DFT results

r²SCAN run on amorphous InGaZnO4, Zn atom (bonded to 3 O; to 4 O without the defect; 1.70 Å from the defect) at an O vacancy holding one H (charge -1; as H on metal; the missing O was bonded to 3 In and 1 Zn; nearest metals Zn at 1.5 Å, Zn at 1.7 Å, Zn at 1.8 Å, Zn at 2.4 Å and Zn at 3.2 Å) (remark: not checked against measurements; a learned potential made the glass; metals trap two of the electrons, and in HSE06 such forms are almost never as stable as charge +1; includes a lasting rearrangement of the glass; without the cell's charged background, about 0.2 eV higher per unit of positive charge; with the core hole its sign may differ) finished: Zn 1s XPS binding energy shift (initial-state approximation) referenced to the mean of all Zn sites in the defect-free film = 0.63 eV, initial-state Zn 1s core-level shift (CLS) from the same atom's binding energy in the pristine structure = 0.70 eV
r²SCAN run on amorphous In-Ga-Zn oxide (In:Ga:Zn = 3:1:2), Zn atom (bonded to 4 O; 3.19 Å from the defect) at an O vacancy (charge +2; the missing O was bonded to 1 In and 2 Zn; nearest metals Zn at 2.2 Å, In at 2.6 Å, Zn at 2.9 Å, Zn at 3.2 Å and In at 3.2 Å) (remark: not checked against measurements; a learned potential made the glass; without the cell's charged background, about 0.2 eV higher per unit of positive charge; with the core hole its sign may differ) finished: Zn 1s XPS binding energy shift (initial-state approximation) referenced to the mean of all Zn sites in the defect-free film = -0.30 eV, initial-state Zn 1s core-level shift (CLS) from the same atom's binding energy in the pristine structure = -0.16 eV